(2,4-dimethylpentadienyl)(ethylcyclopentadienyl)ruthenium adsorbed on a full inhibitor layer of acetic acid (bound by AcOH + OH* → C2H3O2* + H2O; 3.4 per nm²) on amorphous SiO2 with 4.1 OH per nm² (1.45 nm² cell) was studied in ωB97M-V//r2SCAN+rVV10 (remark: not checked against measurements; crowded by its periodic images; one patch of a glass that a learned potential made; the slab has a lower form), where its molecular E_ads, negative for exothermic adsorption equals -0.87 eV.

Mo(CO)6 adsorbed on a full inhibitor layer of bis(dimethylamino)dimethylsilane (bound by SiMe2(NMe2)2 → SiC4H12N* + C2H6N*; 1.3 per nm²) on bare W(110) (1.48 nm² cell) was studied in rev-vdW-DF2//r2SCAN+rVV10 (remark: not checked against measurements; it binds more strongly between the inhibitors), where its molecular E_ads, negative for exothermic adsorption equals -0.35 eV.

Within r2SCAN+rVV10, tetrakis(ethylmethylamido)hafnium adsorbed on a full inhibitor layer of acetylacetone (enol) (bound by Hacac → C5H7O2* + ½ H2; 2.7 per nm²) on pristine Cu(111) (cell footprint 1.48 nm²) (remark: not checked against measurements; the inhibitors move aside, over an unknown barrier) is found to have a molecular E_ads, negative for exothermic adsorption of -1.17 eV.

MoO2Cl2 adsorbed on a full inhibitor layer of pivalic acid (bound by tBuCOOH + NH2* → C5H9O2* + NH3; 3.4 per nm²) on a-Si3N4 with 4.3 NH2/nm² and 4.3 NH/nm² (cell footprint 1.16 nm²) was studied in HSE06-D3(BJ)//r2SCAN+rVV10 (remark: not checked against measurements; one patch of a glass that a learned potential made; the slab has a lower form), where its molecular E_ads, negative for exothermic adsorption equals -0.40 eV.

Tetrakis(dimethylamido)hafnium adsorbed on a full inhibitor layer of butylphosphonic acid (bound by BuPO3H2 + OH* → PC4H10O3* + H2O; 5.6 per nm²), less one molecule per cell, on Cu2O(100) with 5.6 bridging OH per nm² (a model of copper's native oxide) (1.43 nm² cell) was studied in rev-vdW-DF2//r2SCAN+rVV10 (remark: not checked against measurements; the reference layer relaxed to a lower form), where its molecular E_ads, negative for exothermic adsorption equals -0.63 eV.

Within optB88-vdW//r2SCAN+rVV10, bis(cyclopentadienyl)dimethylhafnium adsorbed on a full inhibitor layer of butanethiol (bound by BuSH + OH* → C4H9S* + H2O; 3.3 per nm²) on amorphous HfO2 with 6.7 OH per nm² (1.19 nm² cell) (remark: not checked against measurements; one patch of a glass that a learned potential made) is found to have a molecular E_ads, negative for exothermic adsorption of -0.93 eV.

Within HSE06-D3(BJ)//r2SCAN+rVV10, MoO2Cl2 adsorbed on a full inhibitor layer of pyrrole (bound by pyrrole + OH* → C4H4N* + H2O; 2.7 per nm²), less one molecule per cell, on amorphous Al2O3 with 7.2 OH per nm² (1.11 nm² cell) (remark: not checked against measurements; one patch of a glass that a learned potential made; the slab has a lower form) is found to have a molecular E_ads, negative for exothermic adsorption of -1.22 eV.

Tricarbonyl(1,3-cyclohexadiene)ruthenium adsorbed on a full inhibitor layer of acetic acid (bound by AcOH → C2H3O2* + ½ H2; 7.6 per nm²), less one molecule per cell, on pristine Ru(0001) (cell footprint 1.57 nm²) was studied in r2SCAN+rVV10 (remark: not checked against measurements), where its molecular E_ads, negative for exothermic adsorption equals -0.52 eV.